Calculated properties

orthorhombic NaCdSb (space group Pnma, orthorhombic)
functional: optB86b-vdW
magnetization M: 0.0 μ_B/atom

monoclinic PbSnW2O8 (space group C2, monoclinic)
functional: r2SCAN+rVV10
magnetization M: 0.0 μ_B/atom

LiF (space group P42/mnm)
functional: r2SCAN+rVV10
magnetization M: 0.0 μ_B/atom

CaI2 (space group Fd-3m)
functional: r2SCAN+rVV10
magnetization M: 0.0 μ_B/atom

rhombohedral CaMgP2 (space group R-3m, rhombohedral)
functional: r²SCAN
remark: the magnetic order is undecided
magnetization M: 0.0 μ_B/atom

orthorhombic PaRuB2 (space group Pnma, orthorhombic)
functional: r²SCAN
remark: the magnetic order is undecided
magnetization M: 0.1 μ_B/atom

antifluorite lithium selenide (space group Fm-3m, cubic)
functional: vdW-DF3-opt2
magnetization M: 0.0 μ_B/atom

tetragonal LiAlSi (space group P4/nmm, tetragonal)
functional: PBEsol
magnetization M: 0.0 μ_B/atom

HgZn3O4 (space group P21)
functional: r2SCAN+rVV10
magnetization M: 0.0 μ_B/atom

alpha-PbO2-type zinc fluoride
functional: r²SCAN
magnetization M: 0.0 μ_B/atom

orthorhombic Na2O2 (sodium peroxide) (space group Immm, orthorhombic)
functional: r2SCAN+rVV10
magnetization M: 0.0 μ_B/atom

monoclinic AgHg2GaTe4 (space group Pm, monoclinic)
functional: HSE06+D3
magnetization M: 0.0 μ_B/atom